DFT results

MnRe₃Ga₄Si₄ in No. 107 (uniaxial [110] strain of +3%) was studied in DFT (r2SCAN), where its cell volume per atom equals 13.5 Å3/atom.